Computed values

crystal  symmetry  case  theory  unpaired electron number in the q = +1 state  unpaired electron number in the q = 0 state  unpaired electron number in the q = -1 state  unpaired electron number in the q = -2 state
SrHfSi₃O₉  P6̄c2, No. 188  point defect Hf(Si)  r2SCAN with HSE06 band edges  1  0.00  1  0.00